DFT results

Crystal; Space group; Theory; Remark; Result
AgBaSn; P-6m2; RPA@r²SCAN; doubtful: it includes the strain energy of another functional's geometry; E_f -0.53 eV atom⁻¹
HfO6Sn2; Cm; r2SCAN meta-GGA; -; mean atomic volume 13.0 Å^3/atom
ordered Fr3OI0.5Br0.5; P-6m2; r²SCAN+D4; -; "⟨ε∞⟩ 3.435; directionally averaged long-wavelength refractive index 1.853"
Al2CoPt2RuTi2; C222; DFT-LDA; doubtful: it includes the strain energy of another functional's geometry; energy relative to the composition-weighted average of TiCoPtAl and TiRuPtAl in their I-4m2 forms 32.21 meV per atom
O2Ra2Rb2S; C2/m; GGA-PBEsol; -; "Hill-averaged shear modulus GH 11.67 GPa; isotropic Young's modulus in the Voigt–Reuss–Hill (VRH) scheme 30.29 GPa; highest phonon frequency at q = 0 for the cell used in the calculation 329.8 1/cm; energy relative to the composition-weighted average of Rb2Ra2O3 and Rb2Ra2S3 in their C2/m forms -8.193 meV per atom; isotropic Poisson ratio (VRH) 0.298; polycrystalline P-wave velocity 2.797 km/s"
FeKO3; R3; LDA+U; -; theoretical minimum direct band gap 1.407 eV
InGa4PSb4; R3m; GGA-PBEsol; -; DOS near EF (about ±0.2 eV) 0.067 states/eV per atom
GaMgPd4Zn2; P4/mmm; optPBE-vdW; -; mean atomic volume 15.1 Å^3/atom
BiSI; C2/m; r²SCAN+D3(BJ); -; lowest ω_opt(Γ) (< 0 if imaginary) 41.71 1/cm
Pb3SnS4; C2/m; DFT-LDA; -; E_f -0.58 eV atom⁻¹
Br3CaSbSr2; P4/mmm; GGA-PBEsol; -; "harmonic mean of the directional hole effective masses 0.291 m_0; Hill-averaged shear modulus GH 18.34 GPa; isotropic Young's modulus in the Voigt–Reuss–Hill (VRH) scheme 45.67 GPa; c11 69.96 GPa; c12 6.94 GPa; c13 8.34 GPa"
K5CuO2Te; P4/mmm; GW (G0W0 from HSE06); -; theoretical VBM–CBM gap 2.88 eV